amorphous SiO2 surface with an OH density of 4.1 nm⁻², tetrakis(dimethylamido)hafnium adsorbed on a full inhibitor layer of (3-aminopropyl)triethoxysilane (bound by APTES + H* → SiC7H18NO2* + C2H6O; 1.4 per nm²), supercell area 1.45 nm², p_gas = 10 Pa by transition-state theory on HSE06-D3(BJ)//r2SCAN+rVV10 (remark: not checked against measurements; one patch of a glass that a learned potential made; the slab has a lower form; with estimated vibrations) -> log10 θ_eq of the intact molecule at 250 °C, neglecting reactions -9.1